When Rb3LuF6 (space group P21/c) is calculated with r2SCAN meta-GGA, the density is 4.44 g/cm³, the ΔE vs. competing phases is -2 meV/atom and the crystal binding energy relative to isolated atoms is 4.73 eV atom⁻¹. When PdCa2Br6 (space group No. 12) is calculated with r2SCAN+rVV10, the density is 4.13 g/cm³, the ΔE vs. competing phases is 137 meV/atom and the crystal binding energy relative to isolated atoms is 3.50 eV atom⁻¹.